Calculated properties

copper dialuminide (CuAl$_2$) in I4/mcm, randomly distributed Nb_Al substitutional defects, c = 6.2/100 per lattice site, or 9% relative to Al sites only | PBEsol | ρ: 4.94 g cm⁻³ | ΔV/V$_0$ vs. the defect-free crystal with equal site count (uncertainty ≥ 0.5 percentage points): 0.3 %